- K2MgGeS4 [C2], (100) surface, 10.6 Å film: r²SCAN+D3(BJ) surface energy σ 0.47 J m-2
- KH2N [P21212]: TASK computed bandgap energy 5.24 eV
- MgLaAu4Zn2 [R-3m]: HSE06 DOS within ~0.2 eV of E$_F$ 0.378 states/eV per atom
- Pt$_3$Cu$_4$ [I4/mmm, tetragonal], (100)-oriented surface, 6.8-Å-thick slab: BEEF-vdW work function φ 4.95 eV
- RuO2 [Pa-3], Si substituting for O, 6.25% Si: r2SCAN lattice parameter a 4.909 angstrom, doped-site bond distance d$_{avg}$, averaged over the 3 nearest neighbours 2.064 angstrom, lattice volume change on a per-atom basis 4.450 %
- ZnSiO$_3$ [R3m, rhombohedral], (11$\bar{2}$0)-oriented surface, 9.4-Å-thick slab: optPBE-vdW computed bandgap energy 2.80 eV
- Ti$_2$In [Cmcm, orthorhombic], gallium incorporated on the indium sublattice, 1 of 12 replaced: PET-OMat-S (machine-learned potential) substitution energy -0.51 eV
- Y$_4$MnRe$_5$Ni$_2$Si$_8$ [I$\bar{4}$2m, tetragonal]: PBEsol net spin moment 0.12 Bohr magnetons per atom
- BaPdS$_2$ [Cmcm, orthorhombic], (110)-oriented surface, 5.7-Å-thick slab: PBEsol CBM depth below vacuum 2.88 eV
- Pt$_2$ZnSi$_2$ [C2/m, monoclinic], (110)-oriented surface, 8.2-Å-thick slab: optB88-vdW (remark: doubtful: it includes the strain energy of another functional's geometry) surface energy σ 1.49 J m-2
- MgGaAs [C2], (001) surface, 7.5 Å film: HSE06 (remark: doubtful: it includes the strain energy of another functional's geometry) surface energy σ 0.31 J m-2
- CdZn$_3$Sn$_2$O$_8$ [R$\bar{3}$m, rhombohedral], neutral zinc antisite on the tin site, 28-atom supercell, referenced to the pure elements: PBEsol energy of formation 3.32 eV